{"formula": "clean AlN(10-10) surface", "case": "etch step CH3F(g) → CH3 (on 1 N) + F (on 1 Al) (CH3F breaking its C-F bond), 0.93 nm² surface cell", "xc": "r2SCAN+rVV10", "remark": "charges from the smooth valence density", "total Bader charge of the atoms that came from the gas (at the transition state) [e]": -0.29, "total Bader charge of the atoms that came from the gas (with the products adsorbed) [e]": -0.59}